DFT results

With rev-vdW-DF2, we obtain for the reaction AlH2(dmap)* → AlH2* + dmap* on Al/Cu-terminated θ-CuAl2(101) (dmap: 1-dimethylamino-2-propoxide) (remark: this method missed its lab check; a bond is so stretched that an adsorbate may be little more than its pieces; the barrier may be far too high, as the path may not begin at the reactant's lowest pose; DFT didn't follow the whole path) an activation barrier from the adsorbed reactant of 0.98 eV. Calculations on the reaction Al(hfac)(CH3)2* → Al(hfac)(CH3)* + CH3* on Rh(111) (hfac: hexafluoroacetylacetonate) with rev-vdW-DF2 (remark: this method missed its lab check; a bond is so stretched that an adsorbate may be little more than its pieces) yield an activation barrier from the adsorbed reactant of 0.14 eV. With r2SCAN+rVV10//rev-vdW-DF2, we obtain for the reaction Ru(cymene)(chd)* → Ru(cyclo[CH2CHCHCHCHCH])(cymene)* + H* on Ru(0001) precovered with 5.7 CO per nm² (1.59 nm² cell, chd: 1,3-cyclohexadiene, cymene: p-cymene) (remark: the same calculation in rev-vdW-DF2 missed its lab check on clean surfaces' barriers) an activation barrier from the adsorbed reactant of 0.81 eV and an energy of the transition state less that on the clean surface, both relative to the gas of -0.31 eV. With rev-vdW-DF2, we obtain for the reaction AlH(CH3)2Cl* → AlH(CH3)2* + Cl* on Al-terminated NiAl(100) (remark: this method missed its lab check; a bond is so stretched that an adsorbate may be little more than its pieces) an activation barrier from the adsorbed reactant of 0.19 eV. With r2SCAN+rVV10//rev-vdW-DF2, we obtain for the reaction IrCp(CO)2* → Ir(cyclo[CCHCHCHCH])(CO)2* + H* on Ir(211) precovered with 7.7 O per nm² (surface cell area 1.82 nm²) (remark: the same calculation in rev-vdW-DF2 missed its lab check on clean surfaces' barriers; an adsorbed state may be short-lived; further bonds break past the saddle) an activation barrier from the adsorbed reactant of 0.56 eV. Calculations on the reaction AlH(CH3)Cl* → AlH(CH3)* + Cl* on Al-terminated Ni2Al3(10-11) with optB88-vdW//rev-vdW-DF2 (remark: the same calculation in rev-vdW-DF2 missed its lab check; an earlier saddle may be higher) yield an activation barrier from the adsorbed reactant of 0.28 eV and an energy of the transition state relative to the gas-phase reactant of -2.07 eV. Calculations on the reaction Al(dmap)(CH3)2* → Al(dmap)(CH3)* + CH3* on Al/Cu-terminated η2-CuAl(001) (axes b < c < a) (dmap: 1-dimethylamino-2-propoxide) with RPBE//rev-vdW-DF2 yield an activation barrier from the adsorbed reactant of 0.32 eV and an energy of the transition state relative to the gas-phase reactant of 0.11 eV. Calculations on CHC(C)NH2(ads) → CHC(C)NH(ads) + H(ads) on CoSi2(110) with mixed Co/Si termination with r2SCAN+rVV10//rev-vdW-DF2 (remark: the same calculation in rev-vdW-DF2 missed its lab check) yield an activation barrier from the adsorbed reactant of 0.67 eV. Calculations on *CH3CH2I → *C2H5 + *I on Mo(110) predosed with chlorine to 8.9 atoms nm⁻² (surface cell area 1.12 nm²) with RPBE//rev-vdW-DF2 (remark: the barrier may be too high, as the path starts above the reactants' lowest state; the saddle is mainly another motion than the bond's breaking; the reactant is unbound in this method, so this means little) yield an activation barrier from the adsorbed reactant of 2.66 eV. With optB88-vdW//rev-vdW-DF2, we obtain for the reaction Si2H6* → 2 SiH3* on Ni/Si-terminated NiSi(111) precovered with 0.6 iPr-dad per nm² (1.54 nm² cell, iPr-dad: 1,4-diisopropyl-1,4-diazabutadiene) (remark: the same calculation in rev-vdW-DF2 missed its lab check on clean surfaces' barriers; an adsorbed state may be short-lived) an activation barrier from the adsorbed reactant of 0.52 eV. With RPBE//rev-vdW-DF2, we obtain for the reaction Zr(CH3O)(MeCp)* → Zr(MeCp)* + CH3O* on Al-terminated D023-ZrAl3(110) an activation barrier from the adsorbed reactant of 0.74 eV. With optB88-vdW//rev-vdW-DF2, we obtain for the reaction Sc(MeCp)3* → Sc(cyclo[C(CH2)CHCHCHCH])(MeCp)2* + H* on Al/Sc-terminated Al3Sc(111) precovered with 6.9 CH3 per nm² (surface cell area 2.03 nm²) (remark: the same calculation in rev-vdW-DF2 missed its lab check on clean surfaces' barriers; the surface itself rearranges; the layer rearranges into a higher form than its reference, and a lower one may exist) an activation barrier from the adsorbed reactant of 1.37 eV and an energy of the transition state relative to the gas-phase reactant of 0.56 eV. Calculations on the reaction HfCp2(NH)Cl* → HfCp2(NH)* + Cl* on Hf/N-terminated HfN(100) with optB88-vdW//rev-vdW-DF2 (remark: the same calculation in rev-vdW-DF2 missed its lab check) yield an activation barrier from the adsorbed reactant of 0.12 eV. With rev-vdW-DF2, we obtain for the splitting of surface-bound CH3CHCHC into surface-bound CH2CHCHC and one hydrogen adatom on the silicon/titanium-terminated (131) face of C54 TiSi2 (a-axis shortest, c-axis longest) (remark: this method missed its lab check) an activation barrier from the adsorbed reactant of 0.60 eV. With RPBE//rev-vdW-DF2, we obtain for CH3CH2CH2CH2(ads) → CH3CH2CH2CH(ads) + H(ads) on tetragonal MoSi2(110) (Mo/Si termination) an activation barrier from the adsorbed reactant of 0.86 eV. With rev-vdW-DF2, we obtain for CHCCCH(ads) → CHCCC(ads) + H(ads) on RuAl(110) with mixed Al/Ru termination (remark: this method missed its lab check) an activation barrier from the adsorbed reactant of 0.86 eV and an energy of the transition state relative to the gas-phase reactant of -3.28 eV. With RPBE//rev-vdW-DF2, we obtain for the reaction IrCl(CO)3* → Ir(CO)3* + Cl* on Al/Ir-terminated IrAl(110) precovered with 15.6 Ir per nm² (1.02 nm² cell) (remark: it may split as it lands) an activation barrier from the adsorbed reactant of 0.12 eV. With r2SCAN+rVV10//rev-vdW-DF2, we obtain for the reaction Al(CH3)3F* → Al(CH3)2F* + CH3* on Pt(111) (remark: the same calculation in rev-vdW-DF2 missed its lab check; a bond is so stretched that an adsorbate may be little more than its pieces) an activation barrier from the adsorbed reactant of 0.16 eV. With RPBE//rev-vdW-DF2, we obtain for the reaction SiClF* → SiF* + Cl* on Si-terminated HfSi(210) (axes b < c < a) an activation barrier from the adsorbed reactant of 0.18 eV. Calculations on the surface reaction SiH3* → SiH2* + H* over IrSi(011), Si-terminated, axes b < a < c, with a preadsorbed Si density of 15.3 per nm² (surface cell area 1.57 nm²) with rev-vdW-DF2 (remark: this method missed its lab check on clean surfaces' barriers; the layer is metastable) yield an activation barrier from the adsorbed reactant of 0.82 eV. Calculations on the splitting of surface-bound MoO2Cl into adsorbed MoO2 and one chlorine adatom on the silicon-terminated (110) face of Mo3Si precovered with 8.9 oxygen atoms per square nanometer (surface cell area 1.35 nm²) with RPBE//rev-vdW-DF2 (remark: the surface itself rearranges; the layer rearranges into a higher form than its reference, and a lower one may exist; the layer has a lower arrangement that the search missed) yield an activation barrier from the adsorbed reactant of 1.09 eV. With optB88-vdW//rev-vdW-DF2, we obtain for the reaction Si3H8* → SiH3SiH2* + SiH3* on Si-terminated tetragonal WSi2(112) precovered with 14.5 F per nm² (1.24 nm² cell) (remark: the same calculation in rev-vdW-DF2 missed its lab check on clean surfaces' barriers; the surface itself rearranges; the layer rearranges into a lower form than its reference; the layer has a lower arrangement that the search missed; counts from the reactant's rearranged layer; may include a further rebuilding of the surface; a lower path may have been missed; only an estimate, as no saddle converged) an activation barrier from the adsorbed reactant of 2.54 eV. Calculations on the cleavage of Si2Cl6* into SiCl2SiCl3* and Cl* on the (100) face of Co/Si-terminated CoSi predosed with 1.3 iPr-amd per square nanometre (1.56 nm² cell, iPr-amd: N,N'-diisopropylacetamidinate) with RPBE//rev-vdW-DF2 (remark: the reactant is unbound in this method, so this means little) yield an activation barrier from the adsorbed reactant of 0.08 eV. With RPBE//rev-vdW-DF2, we obtain for the reaction TiBr4* → TiBr3* + Br* on Al-terminated Al3Ti(110) precovered with 7.1 CH3 per nm² (1.4 nm² cell) (remark: an adsorbed state may be short-lived; the layer has a lower arrangement that the search missed; the search may have missed a lower arrangement of the layer; the layer is metastable; getting through the layer probably has a higher barrier; the reactant is unbound in this method, so this means little) an activation barrier from the adsorbed reactant of 3.48 eV.